We ran HSE06@PBE on B4N3P [Cm] ((001) in-plane biaxial strain of +1.5%) and found that its calculated energy band gap is 2.50 eV.